Compound	Symmetry	Case	Functional	Remark	Result
bismuth diselenide	C2/m, monoclinic	-	r2SCAN+rVV10 and r2SCAN	-	wavenumber ν̃ of the most intense IR line 61 cm⁻¹; intensity of the strongest infrared line 553 km/mol; sum of IR intensities 1121 km/mol; highest polar longitudinal optical phonon frequency 165 cm⁻¹
BiIn2IrO8	Cmmm, orthorhombic	absolute temperature 300 K	r²SCAN	-	frequency ω at which the normalized cumulative κL reaches 50% 69 cm⁻¹; frequency ω at which the normalized cumulative κL reaches 90% 179 cm⁻¹
sodalite-type Sr4Al6O12Se	-	-	r²SCAN	signs depend on the cell's orientation	SHG coefficient d14 -0.90 pm/V
CaY2Te4	P2/m, monoclinic	-	HSE06	-	high-frequency relative permittivity 6.96; refractive index (RI) 2.64; birefringence δ 0.256; sub-bandgap reflectance 0.203; electronic polarizability 38.0 Å³ per formula unit
GaAl3Sb4	P-43m	holes	PBEsol on HSE06 bands + SOC	-	energy of the highest-frequency phonon mode 41 meV
Ba2Sc2O5	Pnma, orthorhombic	-	r²SCAN	-	Ba RMS displacement per axis at 0 K 0.036 angstrom; Sc RMS displacement per axis at 0 K 0.042 angstrom; O RMS displacement per axis at 0 K 0.061 angstrom
BaSc2Si3O10	P2_1/m, monoclinic	absolute temperature 600 K	r²SCAN	-	median heat-carrier MFP 15 nm; median vg of heat-carrying phonons 2.9 km s⁻¹; thermal-conductivity-weighted median phonon lifetime 4.7 ps
Zn3Al2Se6	R3	at 300 K	r²SCAN	-	phonon frequency at 50% of cumulative κ_lat (grain size 100 nm) 48 cm⁻¹; phonon frequency at 90% of cumulative κ_lat (grain size 100 nm) 96 cm⁻¹
sillenite bismuth silicon oxide	-	electrons	HSE06 + SOC	-	Seebeck coefficient S at T = 900 K and doping concentration 1e+18 cm⁻³ -677 uV/K; Seebeck coefficient S at T = 900 K and doping concentration 1e+19 cm⁻³ -479 uV/K; Seebeck coefficient S at T = 900 K and doping concentration 1e+20 cm⁻³ -283 uV/K; Seebeck coefficient S at T = 900 K and doping concentration 1e+21 cm⁻³ -103 uV/K
AlSiTe	R-3m	holes	r2SCAN + SOC	The undoped crystal's own electrons and holes change the coefficient by 10 μV/K or more up to 10¹⁸ per cm³ at 900 K, and the second set's often at heavier doping and lower temperature too. Those values hang on the gap, and on giving electrons and holes the same relaxation time. r2SCAN usually makes a gap too narrow. HSE06 gives these bands a gap of 1.44 eV	Seebeck coefficient S at T = 600 K and doping concentration 1e+18 cm⁻³ 500 uV/K; Seebeck coefficient S at T = 600 K and doping concentration 1e+19 cm⁻³ 304 uV/K; Seebeck coefficient S at T = 600 K and doping concentration 1e+20 cm⁻³ 130 uV/K
Ti4N3	R-3m, rhombohedral	-	r²SCAN	-	plasma frequency along the a axis 3.4 eV; plasma energy along the c axis 4.1 eV
SrCuF6	P-1, triclinic	-	r2SCAN and HSE06	-	wavenumber ν̃ of the most intense IR line 460 cm⁻¹; intensity of the strongest infrared line 383 km/mol; sum of IR intensities 1441 km/mol; highest polar longitudinal optical phonon frequency 656 cm⁻¹
HoCuGe	P63/mmc	-	HSE06	-	intrinsic electron or hole concentration at 300 K 8.9e+20 cm⁻³; intrinsic electron or hole concentration at 600 K 9.4e+20 cm⁻³; intrinsic electron or hole concentration at 900 K 1e+21 cm⁻³
CaAgScF6	P4_2nm, tetragonal	-	r²SCAN	-	wavenumber ν̃ of the most intense IR line 432 cm⁻¹; intensity of the strongest infrared line 1349 km/mol; sum of IR intensities 2946 km/mol; highest polar longitudinal optical phonon frequency 564 cm⁻¹
NaWO3	Pm-3m	-	r²SCAN	-	N(EF) including spin-orbit coupling 0.19 per eV per atom; cohesive energy with SOC 5.72 eV atom⁻¹
Rb3AsSe4	Pnma, orthorhombic	absolute temperature 300 K	r2SCAN+rVV10	-	frequency ω at which the normalized cumulative κL reaches 50% 20 cm⁻¹; frequency ω at which the normalized cumulative κL reaches 90% 60 cm⁻¹
ZnBeSi2N4	I-4, tetragonal	holes	r2SCAN + SOC	-	Seebeck coefficient S at T = 900 K and doping concentration 1e+18 cm⁻³ 889 uV/K; Seebeck coefficient S at T = 900 K and doping concentration 1e+19 cm⁻³ 691 uV/K; Seebeck coefficient S at T = 900 K and doping concentration 1e+20 cm⁻³ 493 uV/K; Seebeck coefficient S at T = 900 K and doping concentration 1e+21 cm⁻³ 299 uV/K
TiP-type HfAs	-	electrons	r2SCAN + SOC	The undoped crystal's own electrons and holes change the coefficient by 10 μV/K or more up to 10²¹ per cm³ at 300 K, up to 10²¹ at 600 K and up to 10²¹ at 900 K, and the second set's often at heavier doping and lower temperature too. Those values hang on the overlap, and on giving electrons and holes the same relaxation time. r2SCAN can close a real gap. HSE06 gives these bands no gap	Seebeck coefficient S at T = 900 K and doping concentration 1e+18 cm⁻³ -26 uV/K; Seebeck coefficient S at T = 900 K and doping concentration 1e+19 cm⁻³ -26 uV/K; Seebeck coefficient S at T = 900 K and doping concentration 1e+20 cm⁻³ -27 uV/K; Seebeck coefficient S at T = 900 K and doping concentration 1e+21 cm⁻³ -37 uV/K
YAuSnS3	Pnma	at 600 K	r²SCAN	-	phonon thermal conductivity in the a direction inside one 100 nm grain 0.46 W m⁻¹ K⁻¹; b-axis lattice thermal conductivity of a single 100 nm grain 0.76 W m⁻¹ K⁻¹; κL along c in a single 100 nm grain 0.50 W m⁻¹ K⁻¹
Sr4Fe2WMoO12	P-1, triclinic	-	r2SCAN+U and PBEsol+U	-	wavenumber ν̃ of the most intense IR line 231 cm⁻¹; intensity of the strongest infrared line 3274 km/mol; sum of IR intensities 26357 km/mol; highest polar longitudinal optical phonon frequency 752 cm⁻¹
Sr2Sb2O2Se3	C2/m, monoclinic	holes	r2SCAN + SOC	The undoped crystal's own electrons and holes change the coefficient by 10 μV/K or more up to 10¹⁸ per cm³ at 900 K, and the second set's often at heavier doping and lower temperature too. Those values hang on the gap, and on giving electrons and holes the same relaxation time. r2SCAN usually makes a gap too narrow. HSE06 gives these bands a gap of 1.12 eV	Seebeck coefficient S at T = 300 K and doping concentration 1e+18 cm⁻³ 407 uV/K; Seebeck coefficient S at T = 300 K and doping concentration 1e+19 cm⁻³ 216 uV/K; Seebeck coefficient S at T = 300 K and doping concentration 1e+20 cm⁻³ 82 uV/K; Seebeck coefficient S at T = 300 K and doping concentration 1e+21 cm⁻³ 32 uV/K
NdAg2Ge2	I4/mmm	-	r²SCAN	-	Nd RMS displacement per axis at 298 K 0.087 angstrom; Ag RMS displacement per axis at 298 K 0.104 angstrom; Ge RMS displacement per axis at 298 K 0.091 angstrom
C4H7KO6	Cc, monoclinic	-	r2SCAN+rVV10 and r2SCAN	signs depend on the cell's orientation	piezoelectric constant e11 -0.20 C/m2; piezoelectric constant e12 -0.14 C/m2; piezoelectric constant e13 -0.34 C/m2; piezoelectric constant e15 0.19 C/m2; piezoelectric constant e24 0.10 C/m2; piezoelectric constant e26 0.04 C/m2
monoclinic lanthanum tantalate	P2_1/c, monoclinic	-	r²SCAN	-	La RMS displacement per axis at 0 K 0.034 angstrom; Ta RMS displacement per axis at 0 K 0.028 angstrom; O RMS displacement per axis at 0 K 0.057 angstrom